Simulation summary

Formula, System, Method, Remark, Result
amorphous Ga-Zn mixed oxide with a molar Ga-to-Zn ratio of 1:5, "O atom (of a hydroxyl; neighbours Ga at 1.90 Å (which has 4 O), Zn at 2.08 Å (4 O), Zn at 2.26 Å (5 O); H at 1.012 Å; 1.01 Å from the defect) at interstitial H (charge +1; as a hydroxyl; nearest metals Ga at 2.4 Å, Zn at 2.4 Å, Zn at 2.5 Å, Ga at 2.6 Å and Zn at 2.7 Å), spectrum broadened by 1 eV, photon energies calibrated using the experimental ZnO peak", LAK with a full core hole on r2SCAN geometries, not checked against measurements; a learned potential made the glass, peak cross-section of the O K-edge absorption (1st of 2 peaks) 1.28 Mb; peak cross-section of the O K-edge absorption (2nd of 2 peaks) 1.31 Mb
amorphous Ga-Zn mixed oxide with a molar Ga-to-Zn ratio of 5:1, "O atom (neighbours Ga at 1.80 Å (which has 4 O), Zn at 1.92 Å (4 O), Ga at 1.93 Å (5 O)), defect-free, melt-quenched sample 6, broadened by 1 eV, energy scale aligned to the experimental peak of ZnO", r2SCAN with half a core hole, not checked against measurements; a learned potential made the glass, peak cross-section of the O K-edge absorption (1st of 2 peaks) 1.23 Mb; peak cross-section of the O K-edge absorption (2nd of 2 peaks) 0.69 Mb
amorphous In-Ga mixed oxide with a molar In-to-Ga ratio of 1:5, "O atom (neighbours Ga at 1.85 Å (which has 4 O), Ga at 1.85 Å (4 O), Ga at 1.97 Å (5 O); 2.5 Å from the defect) at an O vacancy (charge 0; the missing O was bonded to 3 Ga; nearest metals Ga at 1.5 Å, Ga at 2.0 Å, Ga at 2.1 Å, In at 3.5 Å and Ga at 3.7 Å), spectrum broadened by 1 eV, photon energies calibrated using the experimental ZnO peak", LAK with a full core hole on r2SCAN geometries, not checked against measurements; a learned potential made the glass, peak cross-section of the O K-edge absorption (1st of 4 peaks) 1.06 Mb; peak cross-section of the O K-edge absorption (2nd of 4 peaks) 0.74 Mb; peak cross-section of the O K-edge absorption (3rd of 4 peaks) 0.70 Mb; peak cross-section of the O K-edge absorption (4th of 4 peaks) 0.78 Mb
a-In–Ga–Zn–O with cation ratio In:Ga:Zn = 4:1:1, "O atom (neighbours In at 2.09 Å (which has 6 O), In at 2.16 Å (5 O), In at 2.18 Å (5 O), In at 2.26 Å (7 O)), quench 7, defect-free, rearranged to lower energy, 1 eV broadening, energies calibrated to expt. ZnO peak", r2SCAN with a full core hole, not checked against measurements; a learned potential made the glass, peak cross-section of the O K-edge absorption (1st of 2 peaks) 0.90 Mb; peak cross-section of the O K-edge absorption (2nd of 2 peaks) 1.17 Mb
amorphous In-Zn mixed oxide with a molar In-to-Zn ratio of 1:2, "O atom (neighbours Zn at 1.96 Å (which has 4 O), Zn at 2.00 Å (4 O), Zn at 2.04 Å (4 O), In at 2.30 Å (6 O)), defect-free, melt-quenched sample 2, broadened by 1 eV, energy scale aligned to the experimental peak of ZnO", r2SCAN with a full core hole, not checked against measurements; a learned potential made the glass, peak cross-section of the O K-edge absorption (1st of 4 peaks) 1.08 Mb; peak cross-section of the O K-edge absorption (2nd of 4 peaks) 1.00 Mb; peak cross-section of the O K-edge absorption (3rd of 4 peaks) 0.47 Mb; peak cross-section of the O K-edge absorption (4th of 4 peaks) 0.39 Mb
amorphous Ga-Zn mixed oxide with a molar Ga-to-Zn ratio of 1:1, "O atom (of a hydroxyl; neighbours Zn at 1.95 Å (which has 4 O), Zn at 1.95 Å (4 O), Zn at 2.35 Å (4 O); H at 0.970 Å; 0.97 Å from the defect) at interstitial H (charge +1; as a hydroxyl; nearest metals Zn at 2.3 Å, Zn at 2.4 Å, Zn at 2.5 Å, Zn at 2.8 Å and Zn at 3.2 Å), spectrum broadened by 1 eV, photon energies calibrated using the experimental ZnO peak", LAK with a full core hole on r2SCAN geometries, not checked against measurements; a learned potential made the glass, peak cross-section of the O K-edge absorption (1st of 2 peaks) 1.41 Mb; peak cross-section of the O K-edge absorption (2nd of 2 peaks) 0.48 Mb
a-In–Ga–Zn–O with cation ratio In:Ga:Zn = 3:2:1, "O atom (neighbours Ga at 1.91 Å (which has 5 O), In at 2.12 Å (6 O), In at 2.22 Å (6 O), In at 2.45 Å (6 O)), defect-free, melt-quenched sample 7, broadened by 1 eV, energy scale aligned to the experimental peak of ZnO", LAK with a full core hole on r2SCAN geometries, not checked against measurements; a learned potential made the glass, peak cross-section of the O K-edge absorption (1st of 3 peaks) 0.82 Mb; peak cross-section of the O K-edge absorption (2nd of 3 peaks) 0.69 Mb; peak cross-section of the O K-edge absorption (3rd of 3 peaks) 0.70 Mb
amorphous In-Ga-Zn oxide (In:Ga:Zn = 2:1:2), "O atom (neighbours Ga at 1.83 Å (which has 4 O), Zn at 1.98 Å (4 O), In at 2.25 Å (5 O)), defect-free, quenched sample 7, 1 eV broadening, energy scale calibrated to ZnO's measured peak", r2SCAN with half a core hole, not checked against measurements; a learned potential made the glass, peak cross-section of the O K-edge absorption (1st of 3 peaks) 0.89 Mb; peak cross-section of the O K-edge absorption (2nd of 3 peaks) 1.28 Mb; peak cross-section of the O K-edge absorption (3rd of 3 peaks) 0.58 Mb
a-In–Ga–Zn–O with cation ratio In:Ga:Zn = 5:1:6, "O atom (neighbours In at 2.02 Å (which has 5 O), In at 2.08 Å (5 O), In at 2.17 Å (6 O), In at 2.58 Å (6 O)), defect-free, melt-quenched sample 6, broadened by 1 eV, energy scale aligned to the experimental peak of ZnO", r2SCAN with half a core hole, not checked against measurements; a learned potential made the glass, peak cross-section of the O K-edge absorption (1st of 2 peaks) 0.91 Mb; peak cross-section of the O K-edge absorption (2nd of 2 peaks) 1.01 Mb
amorphous Ga-Zn oxide (Ga:Zn = 2:1), "O atom (neighbours Ga at 1.86 Å (which has 4 O), Ga at 1.90 Å (4 O), Zn at 2.08 Å (4 O), Zn at 2.11 Å (4 O)), defect-free, quenched sample 2, 1 eV broadening, energy scale calibrated to ZnO's measured peak", r2SCAN with half a core hole, not checked against measurements; a learned potential made the glass, peak cross-section of the O K-edge absorption (1st of 3 peaks) 1.25 Mb; peak cross-section of the O K-edge absorption (2nd of 3 peaks) 1.23 Mb; peak cross-section of the O K-edge absorption (3rd of 3 peaks) 0.81 Mb
amorphous In-Ga oxide (In:Ga = 3:1), "O atom (neighbours In at 2.04 Å (which has 5 O), In at 2.12 Å (6 O), In at 2.21 Å (6 O)), defect-free, quenched sample 8, 1 eV broadening, energy scale calibrated to ZnO's measured peak", r2SCAN with a full core hole, not checked against measurements; a learned potential made the glass, peak cross-section of the O K-edge absorption (1st of 3 peaks) 0.74 Mb; peak cross-section of the O K-edge absorption (2nd of 3 peaks) 0.91 Mb; peak cross-section of the O K-edge absorption (3rd of 3 peaks) 0.42 Mb
amorphous In-Ga oxide (In:Ga = 1:1), "O atom (neighbours Ga at 1.84 Å (which has 4 O), In at 2.08 Å (5 O), In at 2.14 Å (5 O); 3.66 Å from the defect) at an O vacancy (charge +2; the missing O was bonded to 1 In and 2 Ga; nearest metals Ga at 1.7 Å, Ga at 1.8 Å, In at 2.1 Å, Ga at 2.9 Å and Ga at 3.2 Å), 1 eV broadening, energy scale calibrated to ZnO's measured peak", r2SCAN with a full core hole, not checked against measurements; a learned potential made the glass; includes a lasting rearrangement of the glass, peak cross-section of the O K-edge absorption (1st of 3 peaks) 1.09 Mb; peak cross-section of the O K-edge absorption (2nd of 3 peaks) 0.80 Mb; peak cross-section of the O K-edge absorption (3rd of 3 peaks) 0.57 Mb
amorphous In-Zn mixed oxide with a molar In-to-Zn ratio of 5:1, "O atom (neighbours Zn at 2.08 Å (which has 4 O), In at 2.18 Å (5 O), In at 2.20 Å (6 O), In at 2.35 Å (6 O)), defect-free, melt-quenched sample 2, broadened by 1 eV, energy scale aligned to the experimental peak of ZnO", r2SCAN with a full core hole, not checked against measurements; a learned potential made the glass, peak cross-section of the O K-edge absorption (1st of 2 peaks) 0.85 Mb; peak cross-section of the O K-edge absorption (2nd of 2 peaks) 1.09 Mb
a-In–Ga–Zn–O with cation ratio In:Ga:Zn = 2:1:3, "O atom (neighbours Zn at 1.92 Å (which has 4 O), Zn at 1.95 Å (4 O), In at 2.23 Å (6 O), Zn at 2.37 Å (5 O)), defect-free, melt-quenched sample 7, broadened by 1 eV, energy scale aligned to the experimental peak of ZnO", r2SCAN with half a core hole, not checked against measurements; a learned potential made the glass, peak cross-section of the O K-edge absorption (1st of 2 peaks) 1.14 Mb; peak cross-section of the O K-edge absorption (2nd of 2 peaks) 0.93 Mb
a-In–Ga–Zn–O with cation ratio In:Ga:Zn = 2:1:1, "O atom (neighbours Ga at 1.83 Å (which has 4 O), Zn at 1.90 Å (4 O), In at 2.11 Å (6 O)), defect-free, melt-quenched sample 7, broadened by 1 eV, energy scale aligned to the experimental peak of ZnO", r2SCAN with half a core hole, not checked against measurements; a learned potential made the glass, peak cross-section of the O K-edge absorption (the only peak) 1.08 Mb
reduced-density amorphous InGaZnO4 (ρ = 5.53 g cm⁻³), "O atom (neighbours Ga at 1.88 Å (which has 4 O), Ga at 1.98 Å (4 O), In at 2.04 Å (5 O)), defect-free, melt-quenched sample 6, broadened by 1 eV, energy scale aligned to the experimental peak of ZnO", LAK with a full core hole on r2SCAN geometries, not checked against measurements; a learned potential made the glass, peak cross-section of the O K-edge absorption (1st of 3 peaks) 1.05 Mb; peak cross-section of the O K-edge absorption (2nd of 3 peaks) 0.79 Mb; peak cross-section of the O K-edge absorption (3rd of 3 peaks) 0.43 Mb
amorphous In-Zn mixed oxide with a molar In-to-Zn ratio of 1:5, "O atom (neighbours Zn at 2.00 Å (which has 5 O), Zn at 2.01 Å (4 O), In at 2.03 Å (4 O), Zn at 2.08 Å (4 O)), defect-free, melt-quenched sample 6, broadened by 1 eV, energy scale aligned to the experimental peak of ZnO", LAK with a full core hole on r2SCAN geometries, not checked against measurements; a learned potential made the glass, peak cross-section of the O K-edge absorption (1st of 4 peaks) 0.87 Mb; peak cross-section of the O K-edge absorption (2nd of 4 peaks) 0.74 Mb; peak cross-section of the O K-edge absorption (3rd of 4 peaks) 0.48 Mb; peak cross-section of the O K-edge absorption (4th of 4 peaks) 0.49 Mb
a-In–Ga–Zn–O with cation ratio In:Ga:Zn = 1:2:1, "O atom (neighbours In at 2.10 Å (which has 5 O), In at 2.14 Å (6 O), In at 2.19 Å (6 O), In at 2.23 Å (6 O)), defect-free, melt-quenched sample 5, broadened by 1 eV, energy scale aligned to the experimental peak of ZnO", r2SCAN with a full core hole, not checked against measurements; a learned potential made the glass, peak cross-section of the O K-edge absorption (1st of 3 peaks) 1.33 Mb; peak cross-section of the O K-edge absorption (2nd of 3 peaks) 0.58 Mb; peak cross-section of the O K-edge absorption (3rd of 3 peaks) 0.82 Mb
amorphous In-Ga-Zn oxide (In:Ga:Zn = 5:1:3), "O atom (neighbours Ga at 1.80 Å (which has 4 O), In at 2.18 Å (6 O), In at 2.19 Å (6 O)), defect-free, quenched sample 6, 1 eV broadening, energy scale calibrated to ZnO's measured peak", r2SCAN with half a core hole, not checked against measurements; a learned potential made the glass, peak cross-section of the O K-edge absorption (1st of 2 peaks) 1.39 Mb; peak cross-section of the O K-edge absorption (2nd of 2 peaks) 0.92 Mb
amorphous Ga-Zn oxide (Ga:Zn = 1:2), "O atom (neighbours Ga at 1.87 Å (which has 4 O), Zn at 1.97 Å (4 O), Zn at 2.03 Å (4 O), Zn at 2.43 Å (5 O); 2.29 Å from the defect) at an O vacancy (charge +2; the missing O was bonded to 1 Ga and 2 Zn; nearest metals Zn at 2.0 Å, Ga at 2.0 Å, Zn at 2.2 Å, Ga at 3.2 Å and Zn at 3.2 Å), 1 eV broadening, energy scale calibrated to ZnO's measured peak", r2SCAN with a full core hole, not checked against measurements; a learned potential made the glass; includes a lasting rearrangement of the glass, peak cross-section of the O K-edge absorption (1st of 2 peaks) 1.03 Mb; peak cross-section of the O K-edge absorption (2nd of 2 peaks) 0.74 Mb
amorphous In-Zn oxide (In:Zn = 1:1), "O atom (neighbours Zn at 2.03 Å (which has 4 O), In at 2.18 Å (4 O), In at 2.42 Å (5 O), In at 2.42 Å (6 O); 2.07 Å from the defect) at an O vacancy (charge +2; the missing O was bonded to 1 In and 2 Zn; nearest metals Zn at 2.0 Å, Zn at 2.1 Å, In at 2.2 Å, Zn at 3.4 Å and Zn at 3.6 Å), 1 eV broadening, energy scale calibrated to ZnO's measured peak", r2SCAN with a full core hole, not checked against measurements; a learned potential made the glass, peak cross-section of the O K-edge absorption (1st of 2 peaks) 0.87 Mb; peak cross-section of the O K-edge absorption (2nd of 2 peaks) 0.66 Mb
a-In–Ga–Zn–O with cation ratio In:Ga:Zn = 1:1:4, "O atom (neighbours Zn at 1.89 Å (which has 4 O), Zn at 1.94 Å (4 O), Zn at 1.95 Å (4 O)), defect-free, melt-quenched sample 6, broadened by 1 eV, energy scale aligned to the experimental peak of ZnO", r2SCAN with a full core hole, not checked against measurements; a learned potential made the glass, peak cross-section of the O K-edge absorption (1st of 4 peaks) 1.11 Mb; peak cross-section of the O K-edge absorption (2nd of 4 peaks) 0.76 Mb; peak cross-section of the O K-edge absorption (3rd of 4 peaks) 0.51 Mb; peak cross-section of the O K-edge absorption (4th of 4 peaks) 0.46 Mb
a-In–Ga–Zn–O with cation ratio In:Ga:Zn = 2:3:1, "O atom (neighbours Ga at 1.86 Å (which has 5 O), Ga at 1.90 Å (4 O), In at 2.12 Å (6 O)), defect-free, melt-quenched sample 6, broadened by 1 eV, energy scale aligned to the experimental peak of ZnO", r2SCAN with half a core hole, not checked against measurements; a learned potential made the glass, peak cross-section of the O K-edge absorption (1st of 3 peaks) 1.29 Mb; peak cross-section of the O K-edge absorption (2nd of 3 peaks) 0.81 Mb; peak cross-section of the O K-edge absorption (3rd of 3 peaks) 0.89 Mb
amorphous In-Ga oxide (In:Ga = 2:1), "O atom (neighbours In at 2.08 Å (which has 6 O), In at 2.12 Å (6 O), In at 2.19 Å (6 O)), defect-free, quenched sample 8, 1 eV broadening, energy scale calibrated to ZnO's measured peak", r2SCAN with a full core hole, not checked against measurements; a learned potential made the glass, peak cross-section of the O K-edge absorption (1st of 3 peaks) 1.02 Mb; peak cross-section of the O K-edge absorption (2nd of 3 peaks) 0.84 Mb; peak cross-section of the O K-edge absorption (3rd of 3 peaks) 0.41 Mb